Computed values

a shorted capacitor of polar (Pca21) Hf0.5Zr0.5O2 (001) between Mo(110) electrodes, 8 cation planes thick, ordered alloy, bcc Mo strained to fit the film, abrupt single-domain model, polarization counted from cubic fluorite, with W in place of the metal of the electrode's first plane at its top interface, polarized away from the top interface, planes counted from the interface that the polarization points away from by r²SCAN+rVV10 (remark: not checked against measurements) => out-of-plane component of the cation–anion relative polar displacement for cation layer 2 0.28 Å, out-of-plane component of the cation–anion relative polar displacement for cation layer 3 0.29 Å, out-of-plane component of the cation–anion relative polar displacement for cation layer 4 0.29 Å, out-of-plane component of the cation–anion relative polar displacement for cation layer 5 0.29 Å, out-of-plane component of the cation–anion relative polar displacement for cation layer 6 0.30 Å, out-of-plane component of the cation–anion relative polar displacement for cation layer 7 0.29 Å
a shorted capacitor of polar (Pca21) Hf0.5Zr0.5O2 (001) between O-ended IrO2(100) electrodes, 8 cation planes thick, ordered alloy, rutile IrO2 strained to fit the film, abrupt single-domain model, polarization counted from cubic fluorite, with 1/2 O removed for each outermost cation at its top interface, polarized away from the top interface, planes counted from the interface that the polarization points away from by r²SCAN+rVV10 (remark: not checked against measurements) => out-of-plane component of the cation–anion relative polar displacement for cation layer 2 0.29 Å, out-of-plane component of the cation–anion relative polar displacement for cation layer 3 0.24 Å, out-of-plane component of the cation–anion relative polar displacement for cation layer 4 0.25 Å, out-of-plane component of the cation–anion relative polar displacement for cation layer 5 0.25 Å, out-of-plane component of the cation–anion relative polar displacement for cation layer 6 0.24 Å, out-of-plane component of the cation–anion relative polar displacement for cation layer 7 0.23 Å